Computed values

r2SCAN+rVV10 gives a single Co adatom on hydroxylated monoclinic HfO2(-111), with 2.3 terminal OH and 2.3 bridging OH per nm² (non-reacted adsorption configuration) (remark: this method missed its lab check) a single-atom adsorption strength relative to the gas-phase atom (higher = more strongly bound) of 2.10 eV.
r2SCAN with a full core hole predicts that an O atom (neighbours Ga at 1.90 Å (which has 4 O), Ga at 1.99 Å (5 O), In at 2.14 Å (6 O), In at 2.60 Å (5 O); 2.51 Å from the defect) at an O vacancy (charge 0; the missing O was bonded to 1 In and 2 Ga; nearest metals Ga at 1.3 Å, In at 1.9 Å, Ga at 2.0 Å, Zn at 3.3 Å and Ga at 3.4 Å) in amorphous In-Ga-Zn oxide (In:Ga:Zn = 1:4:1) (remark: such values missed their lab check; a learned potential made the glass) has an O K-edge NEXAFS onset shift referenced to the same atom without the defect of -0.57 eV and an O K-edge absorption centroid shift relative to the same atom without the defect of -0.11 eV.
LC-ωPBE-D3(BJ)/SMD//B3LYP-D4 gives the aqueous-phase Si–O bond cleavage of Si(NH$_{2}$)$_{2}$(OH)–OSiH$_{3}$ (silicon oxynitride cluster) by HF alongside H$_{3}$PO$_{4}$ (3 additional explicit water molecules, 1 M preassociated etchant, associative pathway) (remark: this method missed its lab check; the change with temperature is unreliable; probably overstates the barrier, as another protonated group would leave first) a log10 k (Eyring, per bond, k in s⁻¹, 80 °C, 1 M preassociated etchant) of 2.3 and a log10 k (Eyring, per bond, k in s⁻¹, 160 °C, 1 M preassociated etchant) of 4.2.
PBEsol ΔSCF on r2SCAN geometries gives Al on Zn's site in zinc-blende ZnS (space group F-43m) (charge +1, atom: Zn with 4 S at 2.32 to 2.40 Å, 3.8 Å from the defect) (remark: such values missed their lab check, which had only other elements) a change in zinc 2p binding energy from its perfect-crystal value of 0.43 eV.
r2SCAN+rVV10 gives the band of the O-H stretch of hydrogen-bonded OH bonded to Si (the 2nd highest in wavenumber of 3 such; one mode per cell) at the reacting site before the step O-H* + (O)2Hf(NEtMe)2* → (O)3Hf(NEtMe)* + HNEtMe (earlier: Hf(NEtMe)4 binds at O-H and loses NEtMe as HNEtMe, then the grafted group loses NEtMe as HNEtMe to another O-H) on amorphous SiO2 with 4.1 OH per nm² (1.5 nm² cell) (remark: such values missed their lab check in r2SCAN+rVV10; one small patch, and a learned potential made the glass) a vibrational frequency in the harmonic approximation of 3601 cm^-1 and a harmonic wavenumber after deuteration (H → D) of 2621 cm^-1.
harmonic transition-state theory on optB88-vdW//rev-vdW-DF2 predicts that the elementary step (CH₃)₂NNH₂* → CH₃N(CH₂)NH₂* + H* on EtCp-covered Rh(111) (1.9 EtCp nm⁻²) (1.57 nm² of surface per periodic cell) (remark: the same calculation in rev-vdW-DF2 missed its lab check on clean surfaces' barriers; any barrier to entering the layer is left out; may be too fast, as any rise to the separated fragments isn't counted) has a log10 of the reactive sticking coefficient at 300 °C, neglecting site blocking by the layer of -0.6.
r2SCAN gives an In atom (bonded to 5 O at 2.05 to 2.39 Å) in amorphous indium-zinc oxide (1:2 In:Zn) (no defects, quench #6) (remark: such values missed their lab check, which had only other elements; a learned potential made the glass) a ¹¹⁵In NQCC (C_Q) of 254 MHz and a η$_{Q}$ of 0.56.
PBEsol gives the band of the symmetric C-H stretch of CH3 bonded to two Zn (one mode per cell) at the reacting site after the step AlMe2* → AlMe* + Me* (earlier: AlMe3 monomer dissociates at its bond to Me) on bare surface of amorphous InGaZnO$_{4}$ (cell area 1.2 nm²) (remark: one small patch, and a learned potential made the glass; the product may have lower forms) an avg. bond length (stretching bonds) of 1.109 Å.
rev-vdW-DF2//r2SCAN+rVV10 predicts that the removal of one surface atom as SiF(g) on (2×1) Si(100) with Br on every dimer atom, one each, after 3.4 nm⁻² of the Br is displaced by F (1.18 nm² surface cell) (remark: not checked against measurements; an upper bound) has a ΔE$_{removal}$ at the most favorable site found, with any ligands drawn from the surface of 5.59 eV.
LDA predicts that Ruddlesden-Popper Ba5Sn4O13 (stress-free, space group I4/mmm, the ideal Ruddlesden-Popper cell's axes a ≤ b) (remark: the same calculation in PBEsol on the r2SCAN+rVV10 structure missed its lab check) has a high-frequency dielectric constant along a of 4.60, a high-frequency dielectric constant along b of 4.60 and an optical permittivity ε$_{∞}$ along c of 4.65.
r2SCAN+rVV10 predicts that the reaction N-H* + SiMe2Cl2 → N-SiMe2Cl* + HCl (first ligand exchange) on β-Si$_{3}$N$_{4}$(0001) surface with 6.0 NH$_{2}$/nm² and 6.0 NH/nm² (1.50 nm² supercell) (remark: not checked against measurements) has a reactant adsorption energy (negative if bound) of -0.46 eV.
HSE06 on r2SCAN geometries predicts that an H atom (neighbours Ga at 1.61 Å (which has 3 O), In at 2.32 Å (5 O); nearest O at 2.54 and 2.80 Å) at an O vacancy holding two H (charge 0; as two H on metals; the missing O was bonded to 1 In and 2 Ga; nearest metals Ga at 1.8 Å, In at 2.2 Å, Ga at 2.4 Å, Ga at 3.4 Å and Ga at 3.8 Å) in a-In–Ga–Zn–O with cation ratio In:Ga:Zn = 2:3:1 (remark: such values missed their lab check, which had only other elements; a learned potential made the glass) has a C_Q (e²qQ/h) of ²H of 0.071 MHz and a η$_{Q}$ of 0.26.
PBEsol ΔSCF on r2SCAN+rVV10 geometries gives a Si atom (in SiH3; bonded to 3 H, and to Ge of the surface) of reacted Si2H6 (split into ClH3Si (with Cl from the slab, with no bond to the surface) and SiH3 (on Ge)) on Cl/Si$_{0.5}$Ge$_{0.5}$(100)-(2×1) with two Cl per dimer, one on each atom (surface coverage 0.82 nm⁻²) (remark: not checked against measurements; one random arrangement of the alloy; other products may be lower) a Si 2p3/2 binding energy shift relative to Si bonded to 3 H and Si in gas-phase Si$_{2}$H$_{6}$ of -1.15 eV.
RPBE//rev-vdW-DF2 gives the reaction Ir(acac)3* → Ir(CH$_{3}$C(O)CC(CH$_{3}$)O)(acac)2* + H* on Ir(211) precovered with 5.5 NH per nm² (1.82 nm² cell, acac: acetylacetonate) (remark: the layer rearranges into a higher form than its reference, and a lower one may exist; the search may have missed a lower arrangement of the layer; any barrier to entering the layer is left out) an apparent activation barrier, referenced to the gas-phase reactant of 2.94 eV.
HSE06 predicts that Si on B's site next to Si on B's site in h-BN (space group P63/mmc) (at the measured lattice, charge +1, spin 1/2, about C1 symmetry, nucleus: N with 2 B at 1.43 to 1.44 Å and 1 Si at 1.70 Å, 1.7 Å from the atom with the most spin) has an atomic p spin population ρ$_{p}$ (PAW sphere) of 0.036 electrons.
rev-vdW-DF2 gives the TS for N penetration into the Co/Si-terminated CoSi(100) surface (between the most favorable site in the first 2.15 Å below the surface and the most favorable one 2.15–4.3 Å down, 1.3 N atoms/nm²) a N vibrational frequency (lower of two transverse modes, frozen lattice) of 417 cm^-1 and a higher of the two N vibrational frequencies perpendicular to the path (host atoms fixed) of 836 cm^-1.
r2SCAN on HSE06 geometries gives the Si-Nb pair (Si$_\text{Zr}$–Nb$_\text{Zr}$) in baddeleyite (zirconium oxide) (0 charge state, S = 1/2, symmetry close to C1) a spin population summed over all Nb atoms of 0.71 electrons, a spin population summed over all O atoms of 0.20 electrons, a spin population summed over all Si atoms of 0.00 electrons and a spin population summed over all Zr atoms of 0.09 electrons.
PBEsol on HSE06 geometries predicts that the Zn-C pair (Zn$_\text{Al}$–C$_\text{O}$) in alpha-aluminium oxide (space group R$\bar{3}$c) (charge 0, spin 1/2, about C1 symmetry, nucleus: O with 3 Al at 1.82 to 2.03 Å and 1 Zn at 2.11 Å, 2.55 Å from the atom with the most spin) (remark: this charge is never the stable one) has a ¹⁷O isotropic hyperfine coupling constant of -32.0 MHz, an anisotropic ¹⁷O hyperfine coupling constant b (A∥ = a + 2b) of -12.6 MHz, a C$_{Q}$(¹⁷O) of 1.54 MHz and a local spin population from Voronoi analysis of 0.080 electrons.
r2SCAN+rVV10 gives a polar orthorhombic Hf$_{0.5}$Zr$_{0.5}$O$_{2}$(111) thin film (space group Pca2_1) with iridium (111) top and bottom electrodes shorted together (6 cation planes thick, ordered alloy, fcc Ir strained to fit the film, abrupt single-domain model, polarization counted from cubic fluorite, with 1/2 F added for each outermost cation at its top interface, polarized toward the top interface, at the interface that the polarization points toward) (remark: not checked against measurements; the film reconstructed here) an out-of-plane separation Δz between the film's outermost cations and the electrode's terminating plane of 2.99 Å, an electrode rumpling (first atomic layer) of 0.13 Å, a net charge of the nearer electrode half by Bader partitioning, normalised to interface area of 0.89 e/nm², a mean Bader charge on the outermost fluorine atoms of the film of -0.78 e, a mean Bader charge on the outermost oxygen atoms of the film of -1.21 e and a z(outermost F) − z(outermost cations) in the film (z pointing outward) of 0.85 Å.
rev-vdW-DF2 predicts that the reaction Mo(CH2CHCH2)Cp(CO)2* → MoCp(CO)2* + CH2CHCH2* on Mo(110) precovered with 4.6 O per nm² (1.75 nm² cell) has a r(Mo···C) of the scissile bond in the transition structure of 3.13 Å, a ν‡ (magnitude of the imaginary frequency, fixed slab) of 92 cm^-1, a net charge on the adsorbate at the saddle point (Bader partitioning) of -2.44 e and a ZPE correction to the forward barrier of 0.00 eV.
LC-ωPBE gives an N dangling bond (backed by three Ga) near the interface of HfO2 on GaN(0001) (1.2 Å into the GaN from interface 2, the N face, (000-1), of GaN against HfO2, total charge 0, reaction: N• + H2 → N-H + H) (remark: one path at one site in one model; the released atom ends up bonded, not free; not checked against measurements) an energy change from the isolated neutral dangling bond and gaseous H$_{2}$ to the initial state of 0.94 eV and a saddle-point energy relative to the neutral dangling bond and H$_{2}$ at infinite separation of 1.28 eV.
RPBE at r2SCAN's lattice predicts that the P-Cl pair (P$_\text{Te}$–Cl$_\text{Te}$) in zinc-blende ZnTe (charge 0, Cs symmetry, local vibrational mode: the 3rd highest of 9, mainly a stretch of Zn-P) has a harmonic mode frequency ω (64-site supercell, Brillouin zone sampled at one point) of 323 cm^-1.
r2SCAN predicts that an O atom (bonded to 3 In and 1 Ga; 3.38 Å from the defect) at an O vacancy holding one H (charge -1; as H on metal; the missing O was bonded to 3 In and 1 Zn; nearest metals Zn at 1.7 Å, In at 1.9 Å, In at 2.0 Å, In at 2.4 Å and Ga at 3.7 Å) in amorphous In-Ga-Zn oxide (In:Ga:Zn = 2:1:1) (remark: such values missed their lab check; a learned potential made the glass; it may ionize in a larger cell; metals trap two of the electrons, and in HSE06 such forms are almost never as stable as charge +1) has a C_Q(¹⁷O) of -2.09 MHz and a η$_{Q}$ of 0.30.
HSE06 ΔSCF on r2SCAN geometries gives N on O's site next to Zr on La's site in hexagonal La2O3 (space group P-3m1) (charge 0, on the O site with 4 La at 2.37 to 2.45 Å, atom: N with 1 Zr at 1.97 Å and 3 La at 2.39 Å, part of the defect) (remark: such values missed their lab check) a N 1s core-level binding energy shift relative to substitutional N on the O site in charge state -1 of 0.88 eV.
r2SCAN gives the Sr-Ga pair (Sr$_\text{Hf}$–Ga$_\text{Hf}$) in ordered Hf$_{0.5}$Zr$_{0.5}$O$_{2}$ (space group Pc) (polar orthorhombic phase, Hf and Zr in alternate (001) planes, charge -3, atom: Ga with 5 O at 1.89 to 2.28 Å, part of the defect) a ground-state Bader charge of Ga of 1.95 e.
optB88-vdW//rev-vdW-DF2 predicts that Al(dmap)(CH3) adsorbed on Al/Cu-terminated θ-CuAl2(101) (dmap: 1-dimethylamino-2-propoxide) (remark: the same calculation in rev-vdW-DF2 missed its lab check) has a formation energy E$_{f}$ with respect to solid aluminum and gaseous CH$_{4}$, H$_{2}$O, NH$_{3}$ and H$_{2}$ of 1.79 eV.
r2SCAN gives the Σ7 (21-30)[0001] symmetric tilt grain boundary in hcp Ru (mode I loading normal to the GB, 0 K, lateral lattice clamped, bicrystal with 54 sites, narrowest span 4.3 Å, interboundary distance 12 Å, 450 eV cutoff) a σ̄_lat at peak normal stress, tension positive of 16.7 GPa and an in-plane shear stress on the boundary at peak normal stress of 0.0 GPa.
PBE0-D3(BJ)//ωB97X-D3(BJ) predicts that the gas-phase ion-pair formation e⁻ + SnMe3(NMe2) → SnMe3⁻ + NMe2⁺ (rearranged) + e⁻ (remark: not checked against measurements) has a thermodynamic threshold energy at 0 K of 6.98 eV.
rev-vdW-DF2 gives the reaction CHNH* → CH* + NH* on Al/Ru-terminated RuAl(110) (remark: this method missed its lab check) an E$_{TS}$ − E$_{IS}$, with the adsorbed reactant as initial state of 0.83 eV.
HSE06 gives the C-P pair (C$_\text{i}$–P$_\text{Si}$) in 4H-carborundum (most favourable atomic arrangement for each defect charge) (remark: the spin is unsure; not checked against measurements) a thermodynamic transition level ε(+1/0) relative to the valence band maximum at a hydrostatic volumetric strain of -1.5% of 1.465 eV, a thermodynamic transition level ε(+1/0) relative to the valence band maximum at a hydrostatic volumetric strain of +1.5% of 1.502 eV, an ε(+1/0) − E$_{VBM}$ at +2% biaxial (001) strain of 1.163 eV, a CTL (+1/0) from the valence band edge at -1% strain, [100] uniaxial loading, most favourable orientation of 1.381 eV and a CTL (+1/0) from the valence band edge at +1% strain, [100] uniaxial loading, most favourable orientation of 1.358 eV.
RPBE on r2SCAN geometries predicts that a recoiling Mo atom in molybdenum(IV) sulfide (2H polytype (6 S neighbours), 150-atom box at 0 K on the r2SCAN+rVV10 lattice, knock-on aimed ~3° off one bond and away from its partner, 42° from head-on at a bonded neighbour, 47° from the c axis, clearing the S atom 3.8 Å ahead by 1.3 Å, single 27.1 eV knock-on run) (remark: not checked against measurements) has a trajectory maximum of E$_{pot}$ − E$_{pot}$(perfect crystal) of 19.45 eV.
rev-vdW-DF2 predicts that the band of the Mo-O stretch of O bonded to Mo (one mode per cell) at the reacting site after the step MoOCl4 → MoOCl3* + Cl* on bare copper (111) substrate (cell area 0.9 nm²) (remark: the product may have lower forms) has an avg. bond length (stretching bonds) of 1.678 Å.